Simulation summary

## hydroxylated monoclinic HfO2(001), with 7.6 bridging OH per nm², then modified (OH replaced by Br: 3.8 per nm²), recoil ejection of Br from the surface, kick along the outward normal to the Br atom, which has 2 Br-Hf bonds to the surface and lies 0.87 Å below the highest atom, 1.06 nm² cell at 0 K, one trajectory after a recoil of 6.37 eV
r²SCAN molecular dynamics results
remark: the fragment may still share charge with the slab where its flight was stopped
potential energy gain after 13.3 fs: 0.64 eV
potential energy gain after 28.3 fs: 1.79 eV
potential energy gain after 43.3 fs: 2.75 eV
potential energy gain after 61.3 fs: 3.59 eV
potential energy gain after 82.3 fs: 4.23 eV
potential energy gain after 106.3 fs: 4.69 eV